Relaxed structures from a DFT study of Al on Si's site next to N on Si's site in Si (Fd-3m)

They can include metastable forms and reference structures, such as a clean host or a free molecule. Learned potentials proposed many of the starting structures, and made any amorphous part.

A periodic cell (AlNSi214), relaxed in HSE06:
216
Lattice="16.3327 0 0 0 0 16.3327 0 -16.3327 0" pbc="T T T"
Si 0.679 -15.654 0.678
Si 6.125 -15.655 0.688
Si 11.57 -15.654 0.679
Si 3.398 -12.933 0.683
Si 8.847 -12.93 0.68
Si 14.294 -12.931 0.679
Si 0.681 -10.203 0.685
Si 6.124 -10.208 0.68
Si 11.569 -10.208 0.68
Si 3.399 -7.483 0.675
Si 8.847 -7.485 0.68
Si 14.294 -7.486 0.688
Si 0.681 -4.761 0.679
Si 6.122 -4.76 0.675
Si 11.572 -4.759 0.683
Si 3.4 -2.042 0.679
Si 8.843 -2.042 0.685
Si 14.294 -2.04 0.678
Si 4.757 -14.295 2.049
Si 10.206 -14.293 2.041
Si 15.653 -14.294 2.044
Si 7.484 -11.57 2.043
Si 12.932 -11.567 2.041
Si 4.761 -8.849 2.039
Si 10.209 -8.845 2.043
Si 2.04 -6.123 2.041
Si 7.488 -6.122 2.039
Si 12.935 -6.118 2.049
Si 4.762 -3.401 2.041
Si 15.654 -3.4 2.043
Si 2.039 -0.682 2.043
Si 12.933 -0.682 2.044
Si 2.037 -11.585 2.057
Si 15.656 -8.831 2.057
Si 10.224 -3.398 2.057
Si 7.471 -0.684 2.057
Si 3.393 -15.659 3.416
Si 8.84 -15.655 3.402
Si 14.287 -15.648 3.403
Si 0.68 -12.964 3.437
Si 6.122 -12.932 3.406
Si 11.567 -12.928 3.401
Si 3.399 -10.213 3.405
Si 8.847 -10.208 3.403
Si 14.294 -10.201 3.402
Si 0.682 -7.458 3.43
Si 6.128 -7.489 3.399
Si 11.571 -7.483 3.406
Si 3.409 -4.77 3.396
Si 8.852 -4.76 3.405
Si 14.298 -4.754 3.416
Si 0.681 -2.041 3.407
Si 6.097 -2.043 3.43
Si 11.603 -2.04 3.437
Si 2.033 -14.352 4.826
Si 7.478 -14.295 4.77
Si 12.926 -14.287 4.762
Si 4.757 -11.578 4.771
Si 10.207 -11.568 4.767
Si 15.652 -11.563 4.758
Si 2.04 -8.847 4.765
Si 7.488 -8.849 4.767
Si 12.935 -8.839 4.77
Si 4.768 -6.129 4.759
Si 10.217 -6.117 4.771
Si 15.655 -6.08 4.809
Si 2.049 -3.41 4.755
Si 7.487 -3.401 4.765
Si 12.991 -3.394 4.826
Si 4.719 -0.683 4.809
Si 10.202 -0.681 4.758
Si 15.649 -0.677 4.764
Si 6.112 -15.659 6.134
Si 11.557 -15.654 6.11
Si 3.392 -12.945 6.136
Si 8.844 -12.933 6.129
Si 14.293 -12.918 6.11
Si 0.681 -10.209 6.127
Si 6.122 -10.213 6.128
Si 11.572 -10.205 6.129
Si 3.409 -7.492 6.118
Si 8.852 -7.483 6.128
Si 14.298 -7.472 6.134
Si 6.131 -4.77 6.118
Si 11.584 -4.753 6.136
Si 8.848 -2.042 6.127
Si 0.649 -15.735 6.215
Si 0.708 -4.705 6.183
Si 3.344 -2.069 6.183
Si 14.374 -2.01 6.215
Si 4.702 -14.352 7.494
Si 10.211 -14.293 7.487
Si 15.628 -14.282 7.478
Si 2.034 -11.576 7.493
Si 7.47 -11.585 7.49
Si 12.932 -11.572 7.487
Si 4.762 -8.847 7.487
Si 10.224 -8.831 7.49
Si 15.654 -8.845 7.488
Si 2.049 -6.133 7.478
Si 7.487 -6.123 7.487
Si 12.991 -6.062 7.494
Si 4.772 -3.41 7.478
Si 10.215 -3.395 7.493
Si 7.485 -0.682 7.488
Si 12.921 -0.656 7.478
Si 15.89 -3.219 7.67
Si 1.858 -0.918 7.67
Si 8.849 -15.654 8.848
Si 14.339 -15.699 8.812
Si 6.091 -12.964 8.848
Si 0.678 -12.945 8.849
Si 3.4 -10.209 8.846
Si 8.843 -10.203 8.847
Si 14.294 -10.21 8.848
Si 0.681 -7.481 8.847
Si 6.097 -7.458 8.845
Si 11.603 -7.451 8.848
Si 8.848 -4.761 8.846
Si 3.344 -4.705 8.819
N 0.771 -2.132 8.756
Si 6.12 -2.041 8.847
Si 11.584 -2.039 8.849
Si 3.312 -15.735 8.878
Si 11.589 -12.95 8.852
Si 14.374 -4.673 8.878
Si 1.858 -3.219 9.97
Al 15.878 -0.906 9.982
Si 2.05 -14.282 10.232
Si 7.484 -14.294 10.207
Si 12.971 -14.332 10.192
Si 4.769 -11.563 10.207
Si 10.214 -11.575 10.203
Si 15.653 -11.576 10.207
Si 2.039 -8.845 10.206
Si 7.471 -8.831 10.204
Si 12.933 -8.845 10.207
Si 4.719 -6.08 10.205
Si 10.202 -6.13 10.208
Si 15.649 -6.124 10.211
Si 7.485 -3.4 10.206
Si 12.921 -3.41 10.232
Si 4.763 -0.677 10.211
Si 10.215 -0.681 10.207
Si 0.716 -15.699 11.521
Si 0.649 -4.673 11.486
Si 14.339 -2.076 11.521
Si 3.312 -2.01 11.486
Si 11.587 -15.658 11.563
Si 6.125 -15.648 11.572
Si 3.417 -12.918 11.567
Si 8.848 -12.931 11.566
Si 14.297 -12.947 11.563
Si 0.679 -10.21 11.566
Si 6.125 -10.201 11.566
Si 11.57 -10.209 11.566
Si 3.393 -7.472 11.562
Si 8.84 -7.486 11.566
Si 14.287 -7.486 11.572
Si 6.112 -4.754 11.562
Si 11.557 -4.778 11.567
Si 8.849 -2.04 11.566
Si 4.765 -14.287 12.933
Si 10.215 -14.297 12.923
Si 15.668 -14.332 12.888
Si 2.041 -11.572 12.928
Si 7.486 -11.567 12.928
Si 12.937 -11.576 12.923
Si 4.757 -8.839 12.925
Si 10.206 -8.847 12.928
Si 15.653 -8.845 12.927
Si 2.033 -6.062 12.869
Si 7.478 -6.118 12.925
Si 12.926 -6.126 12.933
Si 4.702 -3.394 12.869
Si 10.211 -3.401 12.928
Si 15.628 -3.41 12.939
Si 2.05 -0.656 12.939
Si 7.484 -0.682 12.927
Si 12.971 -0.696 12.888
Si 3.417 -15.654 14.303
Si 8.848 -15.654 14.29
Si 14.297 -15.658 14.273
Si 0.676 -12.95 14.271
Si 6.126 -12.928 14.293
Si 11.571 -12.932 14.289
Si 3.398 -10.205 14.288
Si 8.847 -10.208 14.291
Si 14.294 -10.209 14.29
Si 0.68 -7.451 14.257
Si 6.122 -7.483 14.289
Si 11.567 -7.487 14.293
Si 3.392 -4.753 14.276
Si 8.844 -4.759 14.288
Si 14.293 -4.778 14.303
Si 0.678 -2.039 14.275
Si 6.09 -2.04 14.257
Si 11.589 -2.036 14.271
Si 2.041 -14.293 15.649
Si 12.937 -14.297 15.645
Si 15.657 -11.575 15.646
Si 2.037 -8.831 15.635
Si 4.757 -6.117 15.643
Si 2.034 -3.395 15.645
Si 7.47 -3.398 15.635
Si 12.932 -3.401 15.649
Si 10.214 -0.685 15.646
Si 15.653 -0.681 15.645
Si 7.486 -14.293 15.654
Si 4.76 -11.568 15.653
Si 10.209 -11.57 15.651
Si 7.484 -8.845 15.651
Si 12.932 -8.847 15.654
Si 10.207 -6.121 15.653
Si 15.652 -6.13 15.658
Si 4.769 -0.681 15.658

A periodic cell (AlNSi214), relaxed in HSE06:
216
Lattice="16.3327 0 0 0 0 16.3327 0 -16.3327 0" pbc="T T T"
Si 0.676 -15.651 0.675
Si 6.115 -15.655 0.676
Si 11.56 -15.65 0.688
Si 3.392 -12.934 0.675
Si 8.843 -12.929 0.684
Si 14.288 -12.93 0.679
Si 0.672 -10.212 0.676
Si 6.12 -10.207 0.681
Si 11.569 -10.205 0.683
Si 3.397 -7.484 0.684
Si 8.845 -7.482 0.681
Si 14.292 -7.468 0.666
Si 0.677 -4.766 0.688
Si 6.122 -4.758 0.683
Si 11.572 -4.754 0.673
Si 3.397 -2.038 0.679
Si 8.859 -2.035 0.666
Si 14.295 -2.032 0.675
Si 4.759 -14.291 2.042
Si 15.65 -14.291 2.041
Si 2.035 -11.568 2.042
Si 7.482 -11.567 2.043
Si 12.931 -11.57 2.046
Si 4.76 -8.844 2.043
Si 10.205 -8.845 2.043
Si 15.648 -8.84 2.048
Si 7.482 -6.121 2.043
Si 12.93 -6.12 2.039
Si 4.757 -3.396 2.046
Si 10.207 -3.397 2.039
Si 15.648 -3.398 2.042
Si 2.035 -0.677 2.041
Si 7.486 -0.678 2.048
Si 12.929 -0.679 2.042
Si 10.204 -14.292 2.051
Si 2.035 -6.123 2.051
Si 3.396 -15.651 3.407
Si 8.858 -15.654 3.42
Si 14.29 -15.652 3.406
Si 0.676 -12.931 3.407
Si 6.123 -12.93 3.404
Si 11.572 -12.932 3.412
Si 3.397 -10.204 3.404
Si 8.845 -10.207 3.406
Si 14.292 -10.222 3.42
Si 0.673 -7.468 3.42
Si 6.12 -7.482 3.406
Si 11.568 -7.486 3.402
Si 3.394 -4.755 3.412
Si 8.841 -4.758 3.402
Si 14.289 -4.759 3.404
Si 0.675 -2.037 3.406
Si 6.105 -2.035 3.42
Si 11.567 -2.038 3.404
Si 2.042 -14.285 4.766
Si 7.489 -14.292 4.765
Si 12.936 -14.296 4.779
Si 4.762 -11.565 4.764
Si 10.207 -11.569 4.769
Si 15.649 -11.601 4.8
Si 2.035 -8.837 4.765
Si 7.482 -8.845 4.767
Si 12.93 -8.849 4.768
Si 4.758 -6.119 4.769
Si 10.201 -6.126 4.762
Si 15.647 -6.095 4.793
Si 2.031 -3.39 4.779
Si 7.477 -3.397 4.768
Si 12.92 -3.407 4.759
Si 4.726 -0.677 4.8
Si 10.232 -0.68 4.793
Si 15.648 -0.678 4.77
Si 6.127 -15.65 6.121
Si 0.68 -15.647 6.127
Si 3.403 -12.924 6.125
Si 8.851 -12.932 6.133
Si 0.677 -10.2 6.121
Si 6.122 -10.205 6.13
Si 11.572 -10.215 6.134
Si 3.394 -7.476 6.133
Si 8.841 -7.486 6.13
Si 14.289 -7.484 6.128
Si 6.112 -4.754 6.134
Si 11.561 -4.766 6.122
Si 8.842 -2.038 6.128
Si 14.28 -2.047 6.118
Si 11.61 -15.652 6.172
Si 14.296 -12.989 6.189
Si 0.674 -4.716 6.172
Si 3.338 -2.031 6.189
Si 4.772 -14.29 7.474
Si 10.217 -14.296 7.498
Si 2.036 -11.555 7.474
Si 7.485 -11.57 7.492
Si 12.937 -11.582 7.499
Si 4.757 -8.842 7.492
Si 10.207 -8.849 7.491
Si 15.648 -8.846 7.49
Si 2.031 -6.109 7.497
Si 7.477 -6.12 7.491
Si 12.92 -6.129 7.481
Si 4.745 -3.389 7.499
Si 10.198 -3.407 7.481
Si 15.621 -3.342 7.546
Si 7.481 -0.679 7.49
Si 12.985 -0.705 7.546
Si 15.68 -14.372 7.578
Si 1.955 -0.647 7.578
Si 3.408 -15.626 8.841
Si 0.701 -12.919 8.841
Si 6.118 -12.93 8.85
Si 3.397 -10.209 8.85
Si 11.567 -7.484 8.85
Si 8.842 -4.759 8.85
Si 14.28 -4.77 8.841
Si 11.557 -2.047 8.841
Si 8.844 -15.652 8.851
Si 11.628 -12.989 8.857
Si 8.859 -10.222 8.853
Si 14.295 -10.213 8.856
Si 0.675 -7.482 8.851
Si 6.105 -7.468 8.853
Si 3.338 -4.699 8.857
Si 6.114 -2.032 8.856
Si 14.471 -15.888 9.033
Si 0.439 -1.855 9.033
N 15.558 -0.769 10.119
Si 13.017 -14.372 10.241
Si 1.99 -14.336 10.175
Si 7.48 -14.291 10.211
Si 4.74 -11.587 10.215
Si 10.239 -11.601 10.211
Si 15.651 -11.582 10.212
Si 2.035 -8.847 10.211
Si 7.486 -8.84 10.21
Si 12.929 -8.846 10.209
Si 4.726 -6.088 10.211
Si 10.232 -6.095 10.208
Si 15.648 -6.118 10.21
Si 7.481 -3.398 10.209
Si 1.955 -3.31 10.241
Si 12.985 -3.342 10.183
Si 4.745 -0.676 10.212
Si 10.209 -0.678 10.21
Al 0.451 -15.876 11.345
Si 14.471 -1.855 11.333
Si 6.114 -15.651 11.57
Si 11.566 -15.647 11.574
Si 3.358 -12.969 11.555
Si 8.845 -12.931 11.57
Si 14.279 -12.919 11.595
Si 0.676 -10.213 11.57
Si 6.115 -10.212 11.566
Si 11.56 -10.2 11.571
Si 3.396 -7.481 11.57
Si 8.858 -7.468 11.567
Si 14.29 -7.482 11.569
Si 0.68 -4.761 11.574
Si 6.127 -4.767 11.57
Si 11.61 -4.716 11.568
Si 3.408 -2.047 11.595
Si 8.844 -2.037 11.569
Si 15.68 -3.31 12.849
Si 13.017 -0.647 12.849
Si 4.742 -14.295 12.926
Si 10.204 -14.285 12.936
Si 15.613 -14.336 12.884
Si 2.032 -11.584 12.926
Si 7.481 -11.568 12.929
Si 12.912 -11.554 12.93
Si 4.759 -8.846 12.929
Si 10.204 -8.837 12.929
Si 15.65 -8.847 12.929
Si 2.042 -6.122 12.935
Si 7.489 -6.123 12.929
Si 12.936 -6.109 12.925
Si 4.772 -3.414 12.93
Si 10.217 -3.39 12.925
Si 1.99 -0.713 12.884
Si 7.48 -0.677 12.929
Si 14.296 -4.699 14.232
Si 11.628 -2.031 14.232
Si 3.358 -15.666 14.251
Si 8.845 -15.651 14.29
Si 14.279 -15.626 14.302
Si 0.661 -12.969 14.251
Si 6.114 -12.934 14.286
Si 11.564 -12.924 14.297
Si 3.392 -10.213 14.286
Si 8.843 -10.204 14.291
Si 14.288 -10.209 14.291
Si 0.676 -7.481 14.29
Si 6.123 -7.484 14.291
Si 11.572 -7.476 14.288
Si 3.403 -4.762 14.297
Si 8.851 -4.755 14.288
Si 0.701 -2.047 14.302
Si 6.118 -2.038 14.291
Si 2.032 -14.295 15.636
Si 15.653 -11.587 15.634
Si 15.649 -6.088 15.62
Si 12.937 -3.389 15.639
Si 4.74 -0.673 15.634
Si 10.239 -0.677 15.62
Si 15.651 -0.676 15.639
Si 7.481 -14.291 15.653
Si 12.912 -14.29 15.666
Si 4.758 -11.569 15.652
Si 10.203 -11.565 15.656
Si 2.035 -8.846 15.653
Si 7.482 -8.844 15.654
Si 12.931 -8.842 15.651
Si 4.762 -6.124 15.656
Si 10.207 -6.119 15.652
Si 2.036 -3.414 15.666
Si 7.485 -3.396 15.651
